At the PET-OMat-S (machine-learned potential) level, neutral interstitial rubidium (Rb_i) in RbAuC2 (P4/mmm) (vs. pure elements, 32 atoms/cell) shows a defect formation energy of -0.67 eV. According to hybrid DFT (HSE06), a neutral sulfur-site vacancy (VS) (site 3 of 5) in a sheet of Pt3TeS5 (vs. pure elements, 27 atoms/cell) has a defect formation energy of 2.03 eV. According to r²SCAN-L, a neutral S vacancy (site 5 of 7) in Cd8S7Se (P3m1) (48-atom cell, from the pure elements) (remark: doubtful: it includes the strain energy of another functional's geometry) has a defect formation energy of 2.81 eV. At the hybrid DFT (HSE06) level, a neutral Mg vacancy in Mg2ScPd3 (P4/mmm) (48-atom cell, from the pure elements) (remark: doubtful: it includes the strain energy of another functional's geometry) shows a defect formation energy of 2.21 eV. According to hybrid DFT (HSE06), neutral aluminum on the yttrium site (AlY) (next to 5 Al, 6 Y and 4 Zn) in Y3Zn2Al3 (Cmcm) (vs. pure elements, 48 atoms/cell) (remark: doubtful: it includes the strain energy of another functional's geometry) has a defect formation energy of 1.22 eV. At the DFT (r2SCAN) level, the neutral oxygen interstitial (O_i) in BaSrZnAl (R3m) (vs. pure elements, 28 atoms/cell) shows a defect formation energy of -5.02 eV. According to optB88-vdW, a neutral Ni vacancy (site 2 of 2) in RuNi3Si8 (Fmmm) (24-atom cell, from the pure elements) (remark: doubtful: it includes the strain energy of another functional's geometry) has a defect formation energy of 1.82 eV. At the hybrid DFT (HSE06) level, a neutral selenium-site vacancy (VSe) (next to 1 Cd and 3 Zn) in CdZn4Se2Te3 (Cm) (vs. pure elements, 30 atoms/cell) (remark: doubtful: it includes the strain energy of another functional's geometry) shows a defect formation energy of 3.19 eV.